Computed values

Q: What does transition-state theory on rev-vdW-DF2//r²SCAN+rVV10 give for the reaction [C4H8O]* + Ru(dmbd)(CO)3 → [C4H8O]Ru(dmbd)(CO)2* + CO (Ru(dmbd)(CO)3 = tricarbonyl(2,3-dimethylbutadiene)ruthenium) at a full inhibitor layer of butanal (bound by butanal → C4H8O*; 0.9 per nm²) on amorphous Si3N4 with 4.3 NH2 and 4.3 NH per nm² (1.16 nm² cell, gas at 10 Pa) (remark: not checked against measurements; a spectator ligand has slipped on or left its metal; its edge-sharing tetrahedra may be unusually reactive; no saddle was found; one patch of a glass that a learned potential made; the products lie above the transition state; the slab has a lower form; with estimated vibrations)?
A: The log10 of the net rate per site in s⁻¹ at 150 °C, ignoring competing reactions is -23.2, the log10 of the net rate per site in s⁻¹ at 250 °C, ignoring competing reactions is -18.7 and the log10 of the net rate per site in s⁻¹ at 350 °C, ignoring competing reactions is -15.6.

Q: What does transition-state theory on ωB97M-V//r²SCAN+rVV10 give for the reaction [C6H5N]H* + AlMe2(OiPr) → [C6H5N]AlMe(OiPr)* + CH4 (AlMe2(OiPr) = isopropoxodimethylaluminium) at a full inhibitor layer of aniline (bound by aniline + OH* → C6H6N* + H2O; 4.5 per nm²), less one molecule per cell, on amorphous Al2O3 surface bearing 7.2 OH groups per nm² (A = 1.11 nm², P = 10 Pa) (remark: not checked against measurements; one patch of a glass that a learned potential made; the slab has a lower form; with estimated vibrations)?
A: The log10 of the net rate per site in s⁻¹ at 150 °C, ignoring competing reactions is -6.4, the log10 of the net rate per site in s⁻¹ at 250 °C, ignoring competing reactions is -6.3 and the log10 of the net rate per site in s⁻¹ at 350 °C, ignoring competing reactions is -6.2.

Task: estimate the transition-state theory on r²SCAN+rVV10 result for the reaction OH* + AcOH → OAc* + H2O (AcOH = acetic acid) on TiN(111) ending in a complete oxygen layer at the would-be nitrogen sites, with every third O atom bonded to H (A = 0.93 nm², P = 10 Pa) (remark: this method missed its lab check on sticking probabilities; a lower path may exist; the saddle may be that of another motion).
Answer: log10 of the net rate per site in s⁻¹ at 150 °C, ignoring competing reactions -20.4, log10 of the net rate per site in s⁻¹ at 250 °C, ignoring competing reactions -16.6, log10 of the net rate per site in s⁻¹ at 350 °C, ignoring competing reactions -14.1 and log10 of the net rate per site in s⁻¹ at 450 °C, ignoring competing reactions -12.2

Q: What does transition-state theory on rev-vdW-DF2//r²SCAN+rVV10 give for the reaction O-H* + Hf(NMe2)4 → O-Hf(NMe2)3* + HNMe2 (Hf(NMe2)4 = tetrakis(dimethylamido)hafnium) at a full inhibitor layer of ethanethiol (bound by EtSH + OH* → C2H5S* + H2O; 3.3 per nm²), less one molecule per cell, on amorphous HfO2 surface bearing 6.7 OH groups per nm² (A = 1.19 nm², P = 10 Pa) (remark: not checked against measurements; an unconfirmed saddle; one patch of a glass that a learned potential made; the separated products may be too high; with estimated vibrations)?
A: The log10 of the net rate per site in s⁻¹ at 150 °C, ignoring competing reactions is 4.1, the log10 of the net rate per site in s⁻¹ at 250 °C, ignoring competing reactions is 4.0 and the log10 of the net rate per site in s⁻¹ at 350 °C, ignoring competing reactions is 3.2.

Q: What does transition-state theory on ωB97M-V//r²SCAN+rVV10 give for the reaction O-H* + Hf(OtBu)4 → O-Hf(OtBu)3* + tBuOH (Hf(OtBu)4 = tetrakis(tert-butoxo)hafnium) at a full inhibitor layer of (dimethylamino)trimethylsilane (bound by SiMe3(NMe2) + H* → SiC3H9* + C2H7N; 2.8 per nm²), less one molecule per cell, on amorphous SiO2 with 4.1 OH per nm² (1.45 nm² cell, gas at 10 Pa) (remark: not checked against measurements; one patch of a glass that a learned potential made; the slab has a lower form; with estimated vibrations)?
A: The log10 of the net rate per site in s⁻¹ at 150 °C, ignoring competing reactions is -0.3, the log10 of the net rate per site in s⁻¹ at 250 °C, ignoring competing reactions is -1.4 and the log10 of the net rate per site in s⁻¹ at 350 °C, ignoring competing reactions is -2.2.

Task: estimate the transition-state theory on r²SCAN+rVV10 result for the reaction Hf(NO3)4 → HfN4O12* (with its ring open) at a full inhibitor layer of acetylacetone (enol) (bound by Hacac → C5H7O2* + ½ H2; 2.5 per nm²) on bare Ru(0001) surface (A = 1.57 nm², P = 10 Pa) (remark: not checked against measurements; from a constrained structure, not a true saddle; the adsorbed precursor is ionized, so this holds only at about one per cell; the inhibitors move aside, over an unknown barrier; the rate leaves out the wait in a deeper state, so may be far too fast; the top may be a constrained point on the way into the layer; with estimated vibrations).
Answer: log10 of the net rate per site in s⁻¹ at 150 °C, ignoring competing reactions 1.0, log10 of the net rate per site in s⁻¹ at 250 °C, ignoring competing reactions 0.4 and log10 of the net rate per site in s⁻¹ at 350 °C, ignoring competing reactions 0.1

Q: What does transition-state theory on rev-vdW-DF2//r²SCAN+rVV10 give for the reaction [S]* + MoO2Cl2 → Cl* + [S]MoO2Cl* at a full inhibitor layer of butanethiol (bound by BuSH → C4H9* + S* + ½ H2; 2.7 per nm²) on bare W(110) surface (A = 1.48 nm², P = 10 Pa) (remark: not checked against measurements; from a constrained structure, not a true saddle; the adsorbed precursor is ionized, so this holds only at about one per cell; the product can fall back, so it assumes a further step that takes 1 s; the top may be a constrained point on the way into the layer; with estimated vibrations)?
A: The log10 of the net rate per site in s⁻¹ at 250 °C, ignoring competing reactions is -9.0, the log10 of the net rate per site in s⁻¹ at 400 °C, ignoring competing reactions is -10.2 and the log10 of the net rate per site in s⁻¹ at 550 °C, ignoring competing reactions is -10.9.

Task: estimate the transition-state theory on rev-vdW-DF2//r²SCAN+rVV10 result for the reaction SiMe3Cl → SiMe3* + Cl* (SiMe3Cl = chlorotrimethylsilane) on bare Cu(111) surface (A = 0.88 nm², P = 10 Pa) (remark: this method missed its lab check on sticking probabilities; the product can fall back, so it assumes a further step that takes 1 s).
Answer: log10 of the net rate per site in s⁻¹ at 150 °C, ignoring competing reactions -7.1, log10 of the net rate per site in s⁻¹ at 250 °C, ignoring competing reactions -7.1, log10 of the net rate per site in s⁻¹ at 350 °C, ignoring competing reactions -7.9 and log10 of the net rate per site in s⁻¹ at 450 °C, ignoring competing reactions -8.4